HgSiN2 [I-42d] by DFT-PBEsol => computed band gap 0.71 eV
Cd2Zn3Se5 [R3m] by PET-OMAD-S (machine-learned potential) => mean lattice thermal conductivity at 300 K 4.229 W/(m K), lattice thermal conductivity across the c axis at 300 K 4.734 W/(m K), mean lattice thermal conductivity at 300 K with a single isotope of each element 4.329 W/(m K)